Computed values

alpha-quartz GeO2 (P3221) / HSE06@PBE / computed band gap: 5.29 eV [experiment: band gap = 6.6 eV (hexagonal, quartz type)]
ordered Ta$_{0.5}$Nb$_{0.5}$P (Cm) / DFT-LDA (remark: doubtful: it includes the strain energy of another functional's geometry) / E$_{form}$: -1.06 eV/atom
CsCl-type ScAg(110) surface, 7.2 Å thick film / GGA-PBEsol / mean distance to the closest neighbouring atom: 2.856 Å / height difference between the highest and lowest nuclei in the film: 4.762 Å / shortest nearest-neighbor distance: 2.792 Å
Sn-Cu-Au compound Sn$_2$CuAu (P-3m1) / GGA-PBE / V/N: 21.5 A^3/atom
titanium monosilicide (TiSi) (Cmmm), (010) surface, 10.2 Å thick film / DFT-LDA / mean distance to the closest neighbouring atom: 2.601 Å / height difference between the highest and lowest nuclei in the film: 8.222 Å / shortest nearest-neighbor distance: 2.600 Å
AgCuAl (P3m1), (11-20) surface, 7.0 Å film / MACE-MPA-0 (machine-learned potential) / surface energy per unit area: 0.96 J/m^2
ordered In$_{0.5}$Ga$_{0.5}$Sb(11-20) surface (P3m1), 4.5 Å thick film / GGA-PBEsol / ionization potential: 5.07 eV
lithium barium silicide Li$_2$BaSi (Pmmn), (100) surface, 9.3 Å thick film / GGA-PBE / ionization potential: 3.01 eV